Simulation summary

According to DFT (r2SCAN), Sr3IrIn3Ge2 (space group P-62m) has an interband imaginary permittivity ε″ at 0.5 eV of 10, an interband imaginary permittivity ε″ at 0.75 eV of 13, an interband imaginary permittivity ε″ at 1 eV of 23, an interband imaginary permittivity ε″ at 1.25 eV of 22, an interband imaginary permittivity ε″ at 1.5 eV of 22 and an interband imaginary permittivity ε″ at 2 eV of 22.
At the DFT (r2SCAN) level, Y3RuIn3Si2 (space group P-62m) shows an interband imaginary permittivity ε″ at 0.5 eV of 12, an interband imaginary permittivity ε″ at 0.75 eV of 19, an interband imaginary permittivity ε″ at 1 eV of 20, an interband imaginary permittivity ε″ at 1.25 eV of 20, an interband imaginary permittivity ε″ at 1.5 eV of 19 and an interband imaginary permittivity ε″ at 2 eV of 18.
According to DFT (r2SCAN), LaIrC (space group P4_2/mmc) has an interband imaginary permittivity ε″ at 0.5 eV of 10, an interband imaginary permittivity ε″ at 0.75 eV of 15, an interband imaginary permittivity ε″ at 1 eV of 23, an interband imaginary permittivity ε″ at 1.25 eV of 14, an interband imaginary permittivity ε″ at 1.5 eV of 14 and an interband imaginary permittivity ε″ at 2 eV of 12.
At the DFT (r2SCAN) level, Ca2La2Rh (space group P4/mmm) shows an interband imaginary permittivity ε″ at 0.5 eV of 52, an interband imaginary permittivity ε″ at 0.75 eV of 41, an interband imaginary permittivity ε″ at 1 eV of 27, an interband imaginary permittivity ε″ at 1.25 eV of 22, an interband imaginary permittivity ε″ at 1.5 eV of 19 and an interband imaginary permittivity ε″ at 2 eV of 14.
According to DFT (r2SCAN), Sm2NiGa9Ge2 (space group P4/nmm) has an interband imaginary permittivity ε″ at 3 eV of 21 and an interband imaginary permittivity ε″ at 5 eV of 6.9.
According to DFT (r2SCAN), BaCo2GeP (space group I4mm) has an interband imaginary permittivity ε″ at 0.5 eV of 31, an interband imaginary permittivity ε″ at 0.75 eV of 24, an interband imaginary permittivity ε″ at 1 eV of 22, an interband imaginary permittivity ε″ at 1.25 eV of 21, an interband imaginary permittivity ε″ at 1.5 eV of 20 and an interband imaginary permittivity ε″ at 2 eV of 12.
According to DFT (r2SCAN), Y2Ni12P7 (space group P-6) has an interband imaginary permittivity ε″ at 0.5 eV of 92, an interband imaginary permittivity ε″ at 0.75 eV of 47, an interband imaginary permittivity ε″ at 1 eV of 41, an interband imaginary permittivity ε″ at 1.25 eV of 29, an interband imaginary permittivity ε″ at 1.5 eV of 20 and an interband imaginary permittivity ε″ at 2 eV of 14.
At the DFT (r2SCAN) level, BaPd4CuSb2 (space group R-3m) shows an interband imaginary permittivity ε″ at 0.5 eV of 51, an interband imaginary permittivity ε″ at 0.75 eV of 38, an interband imaginary permittivity ε″ at 1 eV of 22, an interband imaginary permittivity ε″ at 1.25 eV of 15, an interband imaginary permittivity ε″ at 1.5 eV of 11 and an interband imaginary permittivity ε″ at 2 eV of 15.